a-InGaZnO4 at a low density of 5.24 g/cm³, O atom (bonded to 2 In, 1 Ga and 1 Zn; 3.91 Å from the defect) at an O vacancy holding one H (charge -1; as H on metal; the missing O was bonded to 2 Ga and 2 Zn; nearest metals Ga at 1.8 Å, Zn at 2.5 Å, Ga at 2.9 Å, In at 3.3 Å and Zn at 3.5 Å) / LAK on r2SCAN geometries (remark: such values missed their lab check; a learned potential made the glass; it may ionize in a larger cell; metals trap two of the electrons, and in HSE06 such forms are almost never as stable as charge +1; includes a lasting rearrangement of the glass) / oxygen-17 quadrupolar coupling C_Q 2.93 MHz
a-SiCN:H with 39 at.% H (modeled as Si36N22C28H54), reaction Si-C + HF → Si-F + H-C of one molecule with one Si-C bond, search over bonds of this kind, lowest result / PBE0-D3(BJ) on r2SCAN+rVV10 geometries (remark: barely checked against measurements; the glass is a bond-switching model; probably about 0.2 eV too low, to judge by coupled cluster on molecules) / ΔE‡ (relative to the separated gas molecule and glass) 0.33 eV
fully H-covered 4H-SiC(0001) with one adatom on each top Si site, tetrakis(dimethylamido)hafnium adsorbed, A = 0.98 nm² per cell / ωB97M-V//r2SCAN+rVV10 (remark: not checked against measurements; on the hexagonally stacked one of this polytype's two terraces) / energy of molecular adsorption, with negative values meaning bound -0.74 eV
6.25 cat% Al-doped t-ZrO2 (P42/nmc) with charge-compensating vacancies on 1.56% of the oxygen sites and dopants filling, one after another, neighboring cation layers normal to the polar-phase b axis, no applied stress or strain, modeled with a Zr30Al2O63 cell / r2SCAN+rVV10 / volume per cation 33.02 Å^3
AlN(10-10) surface with every topmost Al capped by one OH and every topmost N by one H, Hf atom (bonded to 4 Cl, and to 2 O of the surface) of intact adsorbed HfCl4, at a coverage of 1.08/nm² / r2SCAN ΔSCF on r2SCAN+rVV10 geometries (remark: its lab check passed, but had no case like this; the surface is metastable, as it has a lower form; its calibration, in a metal, may not carry over; less sure for a transition metal in a compound) / Hf 4f7/2 core ionization energy (relative to the vacuum level of the surface with no adsorbate, calibrated using one experimental peak) 21.95 eV
Ti in place of one Cu atom 1.8 Å below the Cu(100) surface / r2SCAN+rVV10 on rescaled rev-vdW-DF2 geometries (remark: the same calculation in rev-vdW-DF2 missed its lab check on pure metals) / formation energy of substitutional Ti on the Cu site (referenced to the elemental solids) 0.07 eV / segregation energy ΔE_seg referenced to a like site 5.4 Å beneath the surface (negative values favour this site) -0.10 eV
clean TiN(100) surface, MoOF4 adsorbed on a full inhibitor layer of acetic acid (bound by AcOH → C2H3O2* + ½ H2; 5.6 per nm²), less one molecule per cell,, A = 1.78 nm² per cell / transition-state theory on rev-vdW-DF2//r2SCAN+rVV10 (remark: not checked against measurements; with estimated vibrations) / Arrhenius activation energy of molecular desorption at 400 °C 2.71 eV / log10 of the rate constant for non-dissociative desorption in s⁻¹ at 250 °C -7.8 / log10 of the rate constant for non-dissociative desorption in s⁻¹ at 400 °C -1.9 / log10 of the rate constant for non-dissociative desorption in s⁻¹ at 550 °C 1.8
free pair of neutral manganese and iridium atoms, lowest unrestricted SCF solution located / scalar-relativistic LDA (remark: unlike r2SCAN's) / 2M_S at R = 1.1 Å 2 / 2M_S at R = 2 Å 4
wurtzite AlN with Zr on 6.25% of the cation sites and compensating vacancies on 2.08% of the cation sites, stress-free, one quasi-random Al44Zr3N48 cell / r2SCAN+rVV10 / (Z*_11 + Z*_22)/2 of Al, mean, with axis 3 along c 2.57 e / mean Born effective charge of aluminum parallel to the c axis 2.73 e / (Z*_11 + Z*_22)/2 of Zr, mean, with axis 3 along c 3.72 e / mean Born effective charge of zirconium parallel to the c axis 4.24 e / (Z*_11 + Z*_22)/2 of N, mean, with axis 3 along c -2.59 e / mean Born effective charge of nitrogen parallel to the c axis -2.77 e
fluorinated In2O3(111) surface of the bixbyite phase at a F coverage of 3.4 nm⁻², top In atom (originally bonded to 3 O and 3 F) carrying 3 CH3 (the surface has 3 F fewer), surface area of 1.78 nm² per cell / r2SCAN+rVV10 (remark: a state may be metastable) / atomic charge of In from Bader analysis 1.36 e / total ligand charge from Bader analysis -1.01 e / outward displacement of the In atom 3.30 angstrom / shortest bond length between the In atom and the surface 2.18 angstrom / CN of In to the surface (remaining bonds, excluding ligands) 1
glassy ZrO2, reaction Zr-O + H2 → Zr-H + H-O of one molecule with one Zr-O bond, search over bonds of this kind, lowest result / r2SCAN on r2SCAN+rVV10 geometries (remark: the same calculation in r2SCAN+rVV10 missed its lab check on reaction energies; a learned potential made the glass; the search is unsure in glasses with a metal; the attacked bond doesn't fully break; includes a lasting rearrangement of the glass) / net reaction energy E_rxn (reference: molecule in vacuum and empty glass matrix, negative values favorable) 0.52 eV
reaction RhO(cod)* → RhO* + cod* on Rh(111), cod: 1,5-cyclooctadiene / optB88-vdW//rev-vdW-DF2 (remark: this method puts whole depositions too far uphill) / surface reaction energy ΔE, each adsorbate in its own cell 1.18 eV
an 8-layer stack of H-MoTe2 in AbA BcB CaC AbA BcB CaC AbA BcB stacking, sites lettered from the bottom, anions in capitals / r2SCAN+rVV10 / lattice const. (fixed to the 1L value) 3.536 angstrom
GaN(0001) surface with 75% of the surface Ga sites terminated by OH and 25% by H2O, band of the O-H stretch of hydrogen-bonded OH2 bonded to Ga (the 2nd highest in wavenumber of 5 such; one mode per cell), in-plane cell area of 1.0 nm² / r2SCAN+rVV10 (remark: the slab has an unscreened polarization field) / mean bond distance of the stretching bonds 1.007 angstrom / Cartesian harmonic force constant k coupling the two atoms along their bond 31.5 eV/Å² / H-bond length d(H···O) 1.71 angstrom
Cu2Sb [P4/nmm] / r2SCAN + SOC (remark: not checked against measurements) / ballistic conductance per unit area across the (001) plane 0.540 ×10¹⁵ S/m² / ballistic conductance per unit area across the (100) plane 0.671 ×10¹⁵ S/m² / ballistic conductance per unit area across the (110) plane 0.658 ×10¹⁵ S/m² / ballistic conductance per unit area across the (101) plane 0.629 ×10¹⁵ S/m² / ballistic conductance per unit area across the (111) plane 0.635 ×10¹⁵ S/m² / average Sharvin conductance per unit area over all plane orientations 0.623 ×10¹⁵ S/m²
Mo/N-terminated β-Mo2N(001) with adsorbed MoO(NH3)Cl3 / rev-vdW-DF2 / q_ads (Bader) -1.23 e / work function shift on adsorption at 1 adsorbate per 1.08 nm² -0.78 eV / highest harmonic vibrational frequency of the adsorbate 3471 1/cm
TiCl4 on the hydroxylated (0001) surface of hexagonal La2O3 carrying 10.0 OH groups per nm², molecularly adsorbed at 0.83 per nm² / RPBE-D3//r2SCAN+rVV10 (remark: not checked against measurements; one of several forms of this termination; the surface is metastable, as it has a lower form; a bond of the surface opens) / binding energy to the surface (negative if bound) -3.22 eV
Ir(111) slab with a p(2×2) array of O adatoms in threefold fcc positions (¼ monolayer), I atom (in HfI3; bonded to Hf) of reacted HfI4 (split into HfI3 (on Ir and O) and I (on Ir)), at a coverage of 0.98/nm² / PBEsol ΔSCF on r2SCAN+rVV10 geometries (remark: its lab check passed, but had no case like this; other products may be lower; a charge-transfer final state, so the main line may lie higher) / I 3d5/2 core-level binding energy relative to E_F (calibrated against one experimental peak) 618.87 eV
wurtzite-structure GaN with 16.7% of its cation sites occupied by In, (0001)-oriented film at -3% biaxial strain, single Ga40In8N48 special quasirandom structure / r2SCAN meta-GGA (remark: the same calculation in r2SCAN+rVV10 missed its lab check) / optical dielectric constant normal to the c-axis 5.49 / ion-clamped dielectric constant parallel to c 5.94
reaction Ru(dmpd)2* → Ru(CH3C(CH)CHC(CH2)CH3)(dmpd)* + H* on Ru(0001) precovered with 3.8 NH per nm², 1.59 nm² cell, dmpd: 2,4-dimethylpentadienyl / harmonic transition-state theory on rev-vdW-DF2 (remark: this method missed its lab check on clean surfaces' barriers; the barrier may be too low, as DFT didn't follow the whole path; any barrier to entering the layer is left out; may be too fast, as any rise to the separated fragments isn't counted) / log10(s_r) at 300 °C, with s_r the reactive sticking coefficient without blocking by the layer -1.9
breaking of the Ge-Si bond in a cluster model of SiGe, Ge(GeH3)(SiH3)(OH)-SiH3, on reaction with F⁻ in the aqueous phase, 1 M etchant, +3 explicit H2O, direct reaction, no adduct formed / LC-ωPBE-D3(BJ)/SMD//B3LYP-D4 (remark: this method missed its lab check; rough, as its top isn't a saddle; ωB97M-V's barriers for Ge and SiGe are far above those from measured etch rates) / activation free energy at 25 °C (largest rise from the reactants or any earlier minimum) 162.1 kJ/mol / log10 of the pseudo-first-order Eyring rate constant per bond in s⁻¹ at 25 °C and 1 mol/L etchant -15.6
clean Mo(110) surface versus an a-SiO2 surface with 4.1 OH groups per nm², initial uptake of MoCl5 after the inhibitor hexafluoroacetylacetone (enol) (100 Pa; a full layer wherever it stays), precursor pressure of 10 Pa / transition-state theory on optB88-vdW//r2SCAN+rVV10 (no better than guessing on published processes) (remark: r2SCAN+rVV10 missed its lab check on sticking probabilities; first steps on ideal surfaces, not a film's selectivity; one patch of a glass that a learned potential made; the limits are for a further step that takes 1 s or no time; the slab has a lower form; this approach missed its lab check on selectivity; uptake on Mo(110) is rough; uptake on SiO2 may be too low) / lower estimate of log10 of the relative uptake rate, Mo(110) vs. SiO2, at T = 250 °C -12.2 / lower estimate of log10 of the relative uptake rate, Mo(110) vs. SiO2, at T = 400 °C -13.1 / lower estimate of log10 of the relative uptake rate, Mo(110) vs. SiO2, at T = 550 °C -13.4 / upper bound on log10 of the uptake-rate ratio, Mo(110) to SiO2, at 250 °C -10.5 / upper bound on log10 of the uptake-rate ratio, Mo(110) to SiO2, at 400 °C -8.8 / upper bound on log10 of the uptake-rate ratio, Mo(110) to SiO2, at 550 °C -7.4
hydroxylated m-HfO2(-111) surface (OH coverage: 2.3 nm⁻² terminal, 2.3 nm⁻² bridging), band of the antisymmetric Mo-C stretch of C bonded to Mo and O (mixed with the skeletal bend at Hf bonded to seven O; the higher in wavenumber of 2 such; 2 modes per cell) at the reacting site after the step Mo(CO)6 → Mo(CO)5* + CO, in-plane cell area of 1.3 nm² / r2SCAN+rVV10 (remark: such values missed their lab check in r2SCAN+rVV10; the product may have lower forms) / min. harmonic freq. in the band 446 1/cm / harmonic wave number of the uppermost mode in the band 454 1/cm
quartz (SiO2) [P3221], C–As complex (C(Si)–As(Si)), charge 0, spin 1/2, about C1 symmetry, nucleus: O with 1 Si at 1.62 Å and 1 As at 1.73 Å, 1.73 Å from the atom with the most spin, the lower in isotropic coupling's size of 2 such / DD-PBE0 on HSE06 geometries (remark: this charge is never the stable one) / a_iso(¹⁷O) -18.1 MHz / ¹⁷O anisotropic HFCC A_aniso (A∥ = A_iso + 2A_aniso) -6.76 MHz / quadrupolar coupling constant χ of oxygen-17 -8.44 MHz / spin-up minus spin-down electron count in the atom's Voronoi cell 0.033 electrons